DFT results

formula, symmetry, functional, result
La6CoZnIn2, R-3, r²SCAN, mean Bader charge (La) 0.83 e; mean Bader charge (Co) -1.13 e; mean Bader charge (Zn) -1.26 e; mean Bader charge (In) -1.30 e
La6CN3F2, C2/m, r²SCAN, states at the Fermi level per eV per atom of its element (La 5d) 0.51; states at the Fermi level per eV per atom of its element (La 4f) 0.078; states at the Fermi level per eV per atom of its element (C 2p) 0.16; states at the Fermi level per eV per atom of its element (N 2p) 0.040; states at the Fermi level per eV per atom of its element (F 2p) 0.022
Ba3U2VO9, "P-3m1, #164", r2SCAN+U, "electrons per atom (filled shells, Ba 5p) 5.9; band centre from the valence band top (filled shells, Ba 5p) -13.91 eV; electrons per atom (filled shells, U 6d) 1.7; band centre from the valence band top (filled shells, U 6d) -5.66 eV; electrons per atom (filled shells, U 5f) 2.6; band centre from the valence band top (filled shells, U 5f) -3.22 eV"
CoTh2Br2, "C2/m, #12", r2SCAN+rVV10, states at the Fermi level per eV per atom of its element (Co 3d) 0.12; states at the Fermi level per eV per atom of its element (Th 6d) 0.73; states at the Fermi level per eV per atom of its element (Th 5f) 0.18; states at the Fermi level per eV per atom of its element (Br 4p) 0.050
U3Si2C2, "I4/mmm, #139", r²SCAN, states at the Fermi level per eV per atom of its element (U 6d) 0.19; states at the Fermi level per eV per atom of its element (U 5f) 0.97; states at the Fermi level per eV per atom of its element (Si 3p) 0.089; states at the Fermi level per eV per atom of its element (C 2p) 0.051
Ca2VF8, "C2/m, #12", r2SCAN+U, magnetisation 0.081 T
LaPtIn6, "P4/mmm, #123", r²SCAN, interband ε2 (0.5 eV) 67; interband ε2 (0.75 eV) 47; interband ε2 (1 eV) 36; interband ε2 (1.25 eV) 33; interband ε2 (1.5 eV) 27; interband ε2 (2 eV) 28
Tl2Sr(TeO3)2, C2/m, r2SCAN+rVV10, hole mass (normal to the ab plane) 0.57 m_e; hole mass (along b) 1.1 m_e; hole mass (along a) 3.2 m_e
Cs2AgLuCl6, "Fm-3m, #225", HSE06, theoretical least direct gap 5.79 eV; theoretical band gap with spin-orbit coupling 5.19 eV
Pt5AgZn6, Cmmm, r²SCAN, colour CIELAB (L*) 80; colour CIELAB (a*) 1; colour CIELAB (b*) 9; colour CIELAB (C*) 9
Rb2SnSb2Se6, "P-3, #147", r2SCAN+rVV10, electron density of states mass 0.52 m_e; effective density of conduction states at 300 K 9.5e+18 per cm³; distance to the next conduction band 1.41 eV; hole mass 1.2 m_e; hole density of states mass 5.2 m_e; effective density of valence states at 300 K 3e+20 per cm³
Cs2MgCdBr6, "R-3m, #166", r2SCAN+rVV10 shifted to the HSE06 gap, onset of direct absorption at 1 per μm 3.99 eV; theoretical onset above band gap 0.33 eV; onset of direct absorption at 10 per μm 5.26 eV; direct absorption at 589 nm 0.00 per μm; efficiency of an ideal solar cell 0.5 μm thick by direct absorption 0.0 %